Simulation summary

formula  space group  theory  T_c (anisotropic Eliashberg, r2SCAN) [K]
ZrNb2C3  C2/m  anisotropic Eliashberg theory in r2SCAN  8.7
Na5C4S2  Cmcm  anisotropic Eliashberg theory in r2SCAN  5.0